DFT results

Formula & Space group & Method & Maximum atomic magnetic moment μ_max [μB] & Magnetization [T] & E(lowest non-FM order) − E(FM) [meV per magnetic atom] \\
\hline
rhombohedral Br12 Na1 Sc6 Si1 & R-3 & r2SCAN & 0.26 & 0.00 & -10 \\